Simulation summary

| Formula | Space group | Method | Remark | Formation energy from the elements [eV atom⁻¹] |
|---|---|---|---|---|
| AlCuAgLu | #216 | MS1 | - | -0.37 |
| CdK$_{2}$GeSe$_{3}$S | #36 | DFT (r2SCAN) | - | -0.97 |
| Zn4Bi2O | I4/mmm | DFT (PBEsol) | - | -0.10 |
| inverse Heusler Mn2CoSi | F-43m | RPA@PBEsol | doubtful: it includes the strain energy of another functional's geometry | -0.32 |
| CoRhCaP$_{2}$ | #119 | DFT (PBEsol) | - | -0.96 |
| ordered TaW$_{0.8}$Mo$_{0.2}$ | #123 | DFT (PBEsol) | - | -0.12 |
| Zr$_{3}$GeO | #63 | DFT (r2SCAN) | - | -1.64 |
| SiGe$_{8}$C$_{7}$ | #156 | r2SCAN+rVV10 | - | 0.58 |
| Pt$_{6}$TiAg | #123 | PET-MAD-S 1.6 (machine-learned potential) | - | -0.53 |
| ordered Ba$_{0.5}$Ca$_{0.5}$Si$_{2}$ | #191 | PET-OMat-S (machine-learned potential) | - | -0.33 |
| La4CoBi2 | P21/m | DFT (r2SCAN) | - | -0.72 |
| Ti3VS6Se2 | P3m1 | rVV10 | - | -1.12 |
| KCdGeO3F | P-6m2 | DFT (r2SCAN) | - | -1.61 |
| ZnPdCs$_{2}$Br$_{6}$ | #139 | DFT (PBEsol) | - | -1.21 |
| Bi$_{2}$Li$_{2}$O$_{2}$SSe | #99 | SevenNet-l3i5+D3(BJ) (machine-learned potential) | - | -1.20 |
| InSeBr | #156 | PET-OMat-S+D3(BJ) (machine-learned potential) | - | -0.79 |